DFT results

With at 0 K, r2SCAN+rVV10, we obtain for BiTeI (P3m1) a largest clamped Pockels coefficient r of 12.42 pm/V, a largest clamped n³r of 414.7 pm/V and a clamped n³r over the permittivity along the field in the best direction of 15.91 pm/V.